With r2SCAN, we obtain for SnInAu (F-43m) (remark: doubtful) a mean density of states in a window of roughly ±0.4 eV centred on E_F of 0.299 states/eV per atom.
Calculations on a neutral Lu vacancy in Cu2LuO4 (I41/a) (pure-element reservoirs, 28-atom supercell) with r2SCAN yield a defect formation energy of 11.53 eV.
Calculations on orthorhombic perovskite scandium orthoaluminate with LDA (remark: doubtful: it includes the strain energy of another functional's geometry) yield a ΔE_f of -3.67 eV per atom.
Calculations on Ag2ThNa2Se4 (C2/m) with HISS yield a calculated largest E_g near the Fermi energy of 2.354 eV and a calculated energy gap between occupied and unoccupied states of 2.354 eV.